Simulation summary

Calculations on ZnBe2Te3 [Cc] with HSE06 yield a formation energy from the elements of -0.5 eV per atom.